Crystal & Symmetry & Method & DOS at the Fermi level [per eV per atom] \\
\hline
Ba3Ge2Bi & Pmc21 & r2SCAN & 0.46 \\
BaIrSn$_3$ & No. 107 & r2SCAN & 0.35 \\